Simulation summary

PBE predicts that AuBO₂ in #166 has a mean Fermi velocity of 2.759 10⁵ m/s.
SevenNet-0+D3(BJ) (machine-learned potential) gives Sb2SSeI2 in Pmn21 (+5.4% shear strain between [100] and [001]) an energy relative to the unstrained cell of 3.230 meV/atom and a shear stress of 0.637 GPa.
PBEsol predicts that Na2In2GeS6 in Cc has a shortest distance from Ge to its first shell of neighbours of 2.215 Å and a longest distance from Ge to its first shell of neighbours of 2.242 Å.
r²SCAN predicts that Ga₃PAsSb in #8 has a calculated smallest direct gap of 0.471 eV.
MACE-MPA-0 (machine-learned potential) predicts that CdSnO₂ in #129 (remark: doubtful: it includes the strain energy of another functional's geometry) has a formation energy of -1.1 eV per atom.
PBEsol gives CaZn₃O₄ in #160 (remark: doubtful: the cell is unstable against strain in DFT) an elastic constant C11 of 170.2 GPa, an elastic constant C12 of 103.4 GPa, an elastic constant C13 of 80.54 GPa, an elastic constant C33 of 210.2 GPa and an elastic constant C44 of -20.86 GPa.
PET-OMat-S (machine-learned potential) gives SbFeO₃ in #160 (uniaxially strained by +1.5% along [11̄00]) a volume of 14 Å³ per atom.
SevenNet-l3i5 (machine-learned potential) gives Pd₃Ir in #221 a shear modulus (Hill average) of 65.20 GPa, a Young's modulus (Hill average) of 177.5 GPa, an elastic constant C11 of 263.0 GPa, an elastic constant C12 of 187.5 GPa, an elastic constant C44 of 94.03 GPa and a Poisson's ratio (Hill average) of 0.361.